DFT results

## FeZn2Zr in Cmcm, orthorhombic
r²SCAN results
shortest Zn–Zn bond length: 2.43 angstrom
dNN(Fe–Zn): 2.50 angstrom
dNN(Zr–Fe): 2.78 angstrom

## CaZnSnO4 in Imma
r²SCAN results
dNN(Sn–O): 2.05 angstrom
dNN(Zn–O): 2.13 angstrom
dNN(Ca–O): 2.20 angstrom

## NpI2Cl5 in P-1
r2SCAN+rVV10 results
dNN(Np–Cl): 2.51 angstrom
shortest I–I bond length: 2.69 angstrom

## TlCuCoCl6 in P1
r2SCAN+U+rVV10 results
dNN(Cu–Cl): 2.28 angstrom
dNN(Co–Cl): 2.36 angstrom
dNN(Tl–Cl): 2.46 angstrom

## B20 MnSi
r²SCAN results
dNN(Mn–Si): 2.32 angstrom

## BRh6Sb2 in C2/m, monoclinic
r²SCAN results
dNN(Rh–B): 2.06 angstrom
dNN(Rh–Sb): 2.59 angstrom

## AuPt2Zn6 in Immm, orthorhombic
r²SCAN results
dNN(Pt–Zn): 2.54 angstrom
dNN(Au–Zn): 2.62 angstrom

## Co3Li4MnO8 in P-1, triclinic
r2SCAN+U results
dNN(Mn–O): 1.90 angstrom
dNN(Co–O): 1.92 angstrom
dNN(Li–O): 2.01 angstrom

## C2CuNb4S4 in P3m1, trigonal
r2SCAN+rVV10 results
dNN(Cu–S): 2.17 angstrom
dNN(Nb–C): 2.22 angstrom
dNN(Nb–S): 2.49 angstrom

## Br6LiTl2V in P-1, triclinic
r2SCAN+U+rVV10 results
dNN(V–Br): 2.54 angstrom
dNN(Li–Br): 2.62 angstrom
dNN(Tl–Br): 3.32 angstrom

## Br6InSrY in P-31c, trigonal
r2SCAN+rVV10 results
dNN(Y–Br): 2.80 angstrom
dNN(Sr–Br): 3.03 angstrom
dNN(In–Br): 3.25 angstrom

## GaZn in Cmcm, orthorhombic
r²SCAN results
shortest Ga–Ga bond length: 2.68 angstrom
shortest Zn–Zn bond length: 2.68 angstrom